DFT results

Compound, Symmetry, Theory, Result
Ta3CdS6, P6_322, r2SCAN, mass per unit volume 7.14 g/cm³; formation energy ΔEcp relative to the most competing phases -13 meV/atom; cohesive energy 5.43 eV atom⁻¹; electronic DOS g(EF) 0.31 per eV per atom
AlGaMo, Cmcm, HSE06, mass per unit volume 7.15 g/cm³; formation energy ΔEcp relative to the most competing phases 12 meV/atom
Zr6TaIn3C6Bi2, P2/m, r²SCAN+rVV10, mass per unit volume 8.16 g/cm³; formation energy ΔEcp relative to the most competing phases 28 meV/atom; cohesive energy 6.48 eV atom⁻¹; electronic DOS g(EF) 0.28 per eV per atom
Na3CdOF3, P4/mmm, r2SCAN, mass per unit volume 4.26 g/cm³; formation energy ΔEcp relative to the most competing phases 39 meV/atom; cohesive energy 3.71 eV atom⁻¹
BiSbSe2S, C2/m, r²SCAN+D4, mass per unit volume 6.13 g/cm³
V2InO4, I4_1/amd, r2SCAN, mass per unit volume 5.71 g/cm³; formation energy ΔEcp relative to the most competing phases 80 meV/atom; cohesive energy 5.56 eV atom⁻¹; electronic DOS g(EF) 0.17 per eV per atom
B3S4Br, P3_121, r2SCAN, mass per unit volume 1.67 g/cm³; formation energy ΔEcp relative to the most competing phases 11 meV/atom; cohesive energy 4.48 eV atom⁻¹
Cu4Ni3CoV4, P4mm, r2SCAN, mass per unit volume 8.30 g/cm³; formation energy ΔEcp relative to the most competing phases 45 meV/atom; cohesive energy 4.50 eV atom⁻¹; electronic DOS g(EF) 0.71 per eV per atom